DFT results

We ran DD-RSH-CAM on a substitutional Bi impurity at the In site in cubic ordered In0.25Al0.75As [P-43m, cubic] (alloy with ordered site occupancies) and found that its highest stable charge is 2 e and its lowest stable charge is 0.00 e. We ran DD-RSH-CAM on Cd on Zr's site in ZrO2 [P42/nmc] (remark: a further charge may be stable) and found that its highest stable charge is 0.00 e and its lowest stable charge is -2 e. We ran DD-RSH-CAM on a substitutional Cd impurity at the Hf site in ordered Hf0.5Zr0.5O2 [P21, monoclinic] (alloy with ordered site occupancies) (remark: a further charge may be stable) and found that its highest stable charge is 0.00 e and its lowest stable charge is -2 e. We ran DD-RSH-CAM on a substitutional Sr impurity at the Ga site in gallium phosphide (remark: this method missed its lab check) and found that its highest stable charge is 1 e and its lowest stable charge is -1 e. We ran DD-RSH-CAM on a substitutional S impurity at the P site in tetragonal ordered In0.5Al0.5P [P-4m2, tetragonal] (remark: a further charge may be stable; this method missed its lab check) and found that its highest stable charge is 1 e and its lowest stable charge is -1 e. When a substitutional Pb impurity at the Al site in cubic ordered Ga0.25Al0.75P [P-43m, cubic] (alloy with ordered site occupancies) is calculated with r²SCAN with HSE06 band edges (remark: a further charge may be stable; this method missed its lab check), the highest stable charge is 1 e and the lowest stable charge is 0.00 e. We ran DD-RSH-CAM on a substitutional Rh impurity at the Zn site in tetragonal ordered Mg0.5Zn0.5Se [P-4m2, tetragonal] (alloy with ordered site occupancies) (remark: a charge may not be stable) and found that its highest stable charge is 2 e. We ran r²SCAN with HSE06 band edges on an Ag interstitial defect in alpha-niobium dioxide (remark: a further charge may be stable; a lower state may be missing) and found that its highest stable charge is 1 e and its lowest stable charge is 0.00 e. We ran r²SCAN with HSE06 band edges on Cd on Mg's site in MgZnO2 [Pmc21] (an ordered alloy) and found that its highest stable charge is 1 e and its lowest stable charge is 0.00 e. When Se on F's site in rhombohedral YOF [R-3m] is calculated with DD-RSH-CAM (remark: a further charge may be stable; this method missed its lab check), the highest stable charge is 5 e and the lowest stable charge is -1 e. When Na on Si's site in Si2CN4 [Aea2] is calculated with DD-RSH-CAM (remark: a further charge may be stable), the highest stable charge is 3 e and the lowest stable charge is -3 e. When a substitutional B impurity at the As site in cubic ordered AlSb0.125As0.875 [F-43m, cubic] (chemically ordered alloy, 4b site, 4 Al neighbors, mean bond length 2.48 Å) is calculated with HSE06 (remark: a further charge may be stable), the highest stable charge is 0.00 e and the lowest stable charge is -2 e. We ran DD-RSH-CAM on interstitial Li in tetragonal PbTiO3 [P4mm] (remark: a lower state may be missing; this method missed its lab check) and found that its highest stable charge is 1 e and its lowest stable charge is 0.00 e. We ran r²SCAN with HSE06 band edges on Te on As's site in cubic BAs [F-43m] (remark: a further charge may be stable; this method missed its lab check) and found that its highest stable charge is 1 e and its lowest stable charge is 0.00 e. When Sr on Al's site in GaAlSb2 [P-4m2] (an ordered alloy) is calculated with HSE06 (remark: a further charge may be stable; not checked against measurements), the highest stable charge is 0.00 e and the lowest stable charge is -1 e. We ran r²SCAN+rVV10 with HSE06 band edges on interstitial Ag in wurtzite CdS [P63mc] (remark: a lower state may be missing) and found that its highest stable charge is 1 e and its lowest stable charge is 0.00 e. When a Cr interstitial defect in tetragonal perovskite barium titanate is calculated with DD-RSH-CAM (remark: the perfect host is probably unstable at 0 K; a lower state may be missing; a further charge may be stable; this method missed its lab check), the highest stable charge is 6 e and the lowest stable charge is 0.00 e. We ran DD-RSH-CAM on C on N's site in ScAl7N8 [Cm] (an ordered alloy, on the 4b site with 3 Al + 1 Sc neighbours at a mean 1.91 Å) (remark: a further charge may be stable; the carriers may be the host's own; a charge may not be stable; this method missed its lab check) and found that its highest stable charge is 5 e. When a substitutional Co impurity at the Ga site in luzonite-type Ga0.75Al0.25As (alloy with ordered site occupancies) is calculated with HSE06 (remark: a further charge may be stable; this method missed its lab check), the highest stable charge is 0.00 e and the lowest stable charge is -1 e. When a substitutional Ge impurity at the Sb site in monoclinic BiSbTe3 [P2/m, monoclinic] (alloy with ordered site occupancies) is calculated with r²SCAN+rVV10 with HSE06 band edges (remark: this method missed its lab check), the highest stable charge is 0.00 e and the lowest stable charge is -1 e. We ran HSE06 on a substitutional Sn impurity at the Te site in rhombohedral bismuth telluride [R-3m, rhombohedral] (occupying the 6c position, with site-to-neighbor distances to 3 Bi and 2 Te averaging 3.36 Å) (remark: a lower state may be missing; a further charge may be stable; a charge may not be stable; this method missed its lab check) and found that its highest stable charge is 4 e. When a substitutional Ti impurity at the Al site in cubic ordered Ga0.875Al0.125As [F-43m, cubic] (alloy with ordered site occupancies) is calculated with HSE06 (remark: this method missed its lab check), the highest stable charge is 1 e and the lowest stable charge is -1 e. We ran DD-RSH-CAM on a substitutional K impurity at the B site in monoclinic Al7BN8 [Cm, monoclinic] (alloy with ordered site occupancies) (remark: a further charge may be stable) and found that its highest stable charge is 4 e and its lowest stable charge is -2 e. When interstitial Pd in stibnite Sb2S3 [Pnma] is calculated with r²SCAN+rVV10 with HSE06 band edges (remark: a lower state may be missing; a further charge may be stable), the highest stable charge is 4 e and the lowest stable charge is -2 e.